Simulation summary

1. bare Ru(0001), surface Ru atom (bonded to 9 Ru, and to Hf of the adsorbate; level with the adsorbate-free surface's top heavy atom) beside intact adsorbed HfF4, coverage 0.99 per nm²: PBEsol ΔSCF on r2SCAN+rVV10 geometries (remark: its lab check passed, but had no case like this) core-level Ru 3d5/2 binding energy (from the Fermi level, calibrated to one measured line) 279.51 eV, core-level Ru 3d5/2 binding-energy shift (relative to the substrate's own line) -0.48 eV
2. the gas-phase reaction MoF2Cl3 → MoF2Cl2 + Cl: a collision-limit estimate on r2SCAN-D4//PBE0-D3(BJ) (remark: not checked against measurements) log10 of an upper bound on the high-pressure rate constant in s⁻¹ (200 °C) -10.7, log10 of an upper bound on the high-pressure rate constant in s⁻¹ (300 °C) -5.8, log10 of an upper bound on the high-pressure rate constant in s⁻¹ (400 °C) -2.4
3. p(2×2) asymmetric-dimer structure of clean Si$_{0.5}$Ge$_{0.5}$(100), reaction SiH2Cl2 → SiH2Cl* + Cl*, 1.22 nm² surface unit cell, gas-phase pressure of 10 Pa: transition-state theory on optB88-vdW//r2SCAN+rVV10 (remark: r2SCAN+rVV10 missed its lab check on sticking probabilities; a by-product's leaving isn't counted; a lower path may exist; a lower, reacted state exists; one random arrangement of the alloy; the product can fall back, so it assumes a further step that takes 1 s) log10 of the net rate per site in s⁻¹, ignoring competing reactions (150 °C) 2.3, log10 of the net rate per site in s⁻¹, ignoring competing reactions (250 °C) 1.8, log10 of the net rate per site in s⁻¹, ignoring competing reactions (350 °C) 1.2, log10 of the net rate per site in s⁻¹, ignoring competing reactions (450 °C) -0.4
4. H-covered (0001) surface of GaN, reaction H* + H* → H2(g) (recombinative desorption) at two neighbouring top atoms (Sc-H and Ga-H), θ_H = 0.75 ML, cell area 1.05 nm²: rev-vdW-DF2//r2SCAN+rVV10 (remark: r2SCAN+rVV10 missed its lab check on barriers) activation barrier 0.87 eV, reverse barrier (from the adsorbed products) 0.33 eV, overall barrier (largest rise from any state to a later one, desorption included) 0.87 eV
5. amorphous SiO2 with 4.1 OH per nm², carrying the product of O-H* + Mo(cht)(CO)3 → O-Mo(CO)3(cht·H)*, reaction Mo(CO)3(cht·H)* + H2 → Mo(CO)2(cht·H)(H2)* + CO, 1.45 nm² cell, gas at 10 Pa: transition-state theory on ωB97M-V//r2SCAN+rVV10 (remark: not checked against measurements; from a constrained structure, not a true saddle; one patch of a glass that a learned potential made; the slab has a lower form; with estimated vibrations) log10 of the net rate per site in s⁻¹, ignoring competing reactions (150 °C) -7.9, log10 of the net rate per site in s⁻¹, ignoring competing reactions (250 °C) -6.0, log10 of the net rate per site in s⁻¹, ignoring competing reactions (350 °C) -4.7, log10 of the net rate per site in s⁻¹, ignoring competing reactions (450 °C) -3.8
6. a-In-Zn-O (cation ratio In:Zn = 1:3), Zn atom (bonded to 4 O; 3.25 Å from the defect) at interstitial H (charge -1; as H on metal; nearest metals Zn at 1.7 Å, In at 1.9 Å, Zn at 2.6 Å, Zn at 2.8 Å and Zn at 3.2 Å): LAK on r2SCAN geometries (remark: such values missed their lab check; a learned potential made the glass; usually not the lowest form at this charge) quadrupole coupling C_Q of ⁶⁷Zn -18.6 MHz
7. Al6 on S-deficient monolayer MoS$_2$ (freestanding, one S vacancy per 16 top S sites), most stable cluster geometry obtained, surface reaction not included: HSE06+D3(BJ)//r2SCAN+rVV10 (remark: the same calculation in r2SCAN+rVV10 missed its lab check; each separated part has a vacancy of its own) binding energy per atom against isolated adatoms (positive if bound) -0.43 eV, energy to split into adsorbed clusters of 4 and 2 atoms -1.80 eV
8. amorphous multicomponent oxide with In, Ga and Zn cations in a mole ratio of 2:1:1, O atom (neighbours Ga at 1.84 Å (which has 4 O), Zn at 1.94 Å (4 O), In at 2.03 Å (6 O)), pristine, quenched model 3, 1 eV broadening, energies calibrated against the measured ZnO peak: LAK with a full core hole on r2SCAN geometries (remark: such values missed their lab check; a learned potential made the glass) onset of the O K-edge absorption (where the cross-section reaches 0.25 Mb) 532.08 eV, centroid of the O K-edge absorption (over 528 to 548 eV) 538.74 eV, peak energy of the O K-edge absorption (1st of 2 peaks) 534.4 eV, peak energy of the O K-edge absorption (2nd of 2 peaks) 538.3 eV
9. bond scission of adsorbed CCHCHCHCCHCH$_2$CO that gives CCHCHCHCCCH$_2$CO* and H* on rhodium (211): harmonic transition-state theory on RPBE//rev-vdW-DF2 log10 of the forward rate constant in s⁻¹ (200 °C) 7.5, log10 of the forward rate constant in s⁻¹ (300 °C) 8.5, log10 of the forward rate constant in s⁻¹ (400 °C) 9.3, log10 of the backward rate constant in s⁻¹ (300 °C, per site at unit coverages) 6.9
10. rutile TiO2 with 1 Ca for Ti and 2 Ta for Ti in 8 formula units, lowest arrangement found, stress-free, space group Cm: r2SCAN+rVV10 (remark: not checked against measurements) mean bond length of Ti 1.939 Å, shortest bond of Ti 1.804 Å, effective coordination number of Ti 5.3, largest displacement of Ti from its ideal site 0.28 Å, mean bond length of Ta 1.980 Å, shortest bond of Ta 1.912 Å
11. removal of OH from gaseous ReO$_2$(OH) to leave ReO$_2$: PBE0-D3(BJ)//ωB97X-D3(BJ) (remark: not checked against measurements) bond dissociation energy at 0 K 5.05 eV
12. 4H-carborundum, boron-oxygen pair (B$_{C}$–O$_{i}$), 4H polytype, charge +2, spin 1/2, on the quasi-cubic site of C, about Cs symmetry, nucleus: O with 1 B at 1.32 Å and 2 Si at 1.80 to 1.83 Å, part of the defect, 1.32 Å from the atom with the most spin: DD-PBE0 on HSE06 geometries isotropic ¹⁷O hyperfine coupling a -11.1 MHz, axial ¹⁷O hyperfine coupling b (A∥ = a + 2b) -21.5 MHz, quadrupole coupling eQVzz/h of ¹⁷O 5.96 MHz, net spin on the atom (in its Voronoi cell) 0.116 electrons